Computed values

HSE06 gives PbGe7O16 [C2] (no spin) a formation energy per atom of -1.5 eV per atom.
r²SCAN+U gives CsCuMoO4 [I-4] a formation energy per atom of -1.8 eV per atom.
r2SCAN predicts that La3Al [Pm-3m] has a formation energy per atom of -0.2 eV per atom.
r2SCAN gives Nb15MoCo16Ge12Si4 [I-43m] a formation energy per atom of -0.5 eV per atom.
r²SCANh predicts that Rb32AcTi7O31F [P1] has a formation energy per atom of -2.2 eV per atom.
r2SCAN gives FeIr [Pm-3m] a formation energy per atom of -0.2 eV per atom.
r²SCANh predicts that Ag8CuMg15Ga7TiS32 [P1] has a formation energy per atom of -1.2 eV per atom.
r²SCAN+U gives Cu5V12O30 [P-1] a formation energy per atom of -2.1 eV per atom.
r2SCAN predicts that Re8Al9Ge7H [Pm] (nonmagnetic calculation) has a formation energy per atom of -0.2 eV per atom.
r2SCAN predicts that LiTi9Ta4NS25 [P3] has a formation energy per atom of -1.4 eV per atom.
r2SCAN predicts that LiSiAsTe [Pca21] has a formation energy per atom of -0.5 eV per atom.
r²SCAN+rVV10 predicts that thallium tungstate [C2] has a formation energy per atom of -1.8 eV per atom. In experiments on Tl2WO4 (phase not stated), the formation enthalpy is -1159 kJ/mol, or -1.716 eV/atom (298 K).
r²SCAN+U gives Rb2GeTe3O12 [R-3m] (nonmagnetic calculation) a formation energy per atom of -1.5 eV per atom.
r2SCAN predicts that Na8Ba3SrMg4(PO4)8 [P-3] has a formation energy per atom of -2.8 eV per atom.
r2SCAN predicts that Nb3Ni6Al2 [Im-3m] has a formation energy per atom of -0.4 eV per atom.
r²SCAN+rVV10 gives Bi4Cu4O4S5 [P2/m] a formation energy per atom of -0.7 eV per atom.
r²SCAN+rVV10 predicts that KAlTe2 [I-42d] has a formation energy per atom of -0.9 eV per atom.
HSE06 gives Sc2ZrO5 [Cmcm] a formation energy per atom of -3.7 eV per atom.
r2SCAN predicts that B2 LaMg [Pm-3m] has a formation energy per atom of -0.1 eV per atom. When it is measured, the formation enthalpy is -24.3 kJ/mol (298 K).
r2SCAN predicts that Sc3As [Cmcm] has a formation energy per atom of -0.8 eV per atom.
r2SCAN gives YReCoSi2 [P4/nmm] a formation energy per atom of -0.6 eV per atom.
PBEsol predicts that LaNi2In2 [C2/m] has a formation energy per atom of -0.4 eV per atom.
r2SCAN gives NaZr3Se6 [P-31m] a formation energy per atom of -1.6 eV per atom.
r²SCAN+U gives AgFeO3 [Cmcm] a formation energy per atom of -0.8 eV per atom.
r²SCAN+rVV10 predicts that K6MgTa2(PO4)6 [P3] has a formation energy per atom of -2.7 eV per atom.
r2SCAN predicts that PdCu3Ga2 [P-3m1] has a formation energy per atom of -0.2 eV per atom.
r²SCAN+rVV10 predicts that ordered MgZr0.5Ti0.5N2 [P2/m] has a formation energy per atom of -1.6 eV per atom.
PBEsol predicts that Li7RuBi [P3m1] has a formation energy per atom of 0.0 eV per atom.
r²SCAN+rVV10 predicts that RhBi2 [Pa-3] has a formation energy per atom of -0.1 eV per atom.
r²SCAN+rVV10 gives Hg3Te2Se [P42/mmc] a formation energy per atom of 0.0 eV per atom.
HSE06 predicts that GaAlO3 [Pna21] has a formation energy per atom of -2.5 eV per atom.
r2SCAN predicts that Ti4Sb2O [I4/mmm] has a formation energy per atom of -1.1 eV per atom.